DFT results

Within r²SCAN, Mo substituting for Nb in WC-type NbN (P-6m2) (5.56% Mo) is found to have a density of states within about 0.4 eV of the Fermi level of 0.085 states/eV per atom. Within r²SCAN, Sc2NbZn (#123) is found to have a density of states within about 0.4 eV of the Fermi level of 0.835 states/eV per atom. Within PBEsol, V2SiO5 (#141) (remark: doubtful: the moment doesn't fit the electron count, so bands are partly filled on this k-mesh) is found to have a density of states within about 0.4 eV of the Fermi level of 0.609 states/eV per atom, a spin polarisation near the Fermi level of 77.62 % and a largest spin moment on one atom of 1.388 μB. A neutral tin vacancy (next to 3 S and 3 Se) in TaSn2S4Se2 (#1) (supercell of 36 atoms) was studied in r2SCAN+D3(BJ), where its density of states within about 0.4 eV of the Fermi level equals 0.122 states/eV per atom. Within HSE06, scandium incorporated on the zirconium sublattice (18-fold site) in Zr2Co12P7 (#174) (1 out of 4) (remark: doubtful: the run may have ended in a false, metastable or unconverged electronic or spin state) is found to have a density of states within about 0.4 eV of the Fermi level of 0.231 states/eV per atom, a spin polarisation near the Fermi level of 34.69 %, a net spin moment of the cell of 13.94 μB and a largest spin moment on one atom of 1.762 μB. Within HSE06, Cu substituting for Co in Co2FeAl (Fm-3m) (1 in 16) is found to have a density of states within about 0.4 eV of the Fermi level of 0.224 states/eV per atom, a spin polarisation near the Fermi level of 22.06 %, a net spin moment of the cell of 42.01 μB and a largest spin moment on one atom of 3.217 μB. Carbon incorporated on the nitrogen sublattice in ScZrN (#156) (1 out of 9) was studied in OFR2, where its density of states within about 0.4 eV of the Fermi level equals 0.742 states/eV per atom. A neutral tungsten vacancy (next to 4 Ta and 4 W) in Ta2Nb2W7Mo (#156) (supercell of 36 atoms) was studied in AM05, where its density of states within about 0.4 eV of the Fermi level equals 0.593 states/eV per atom.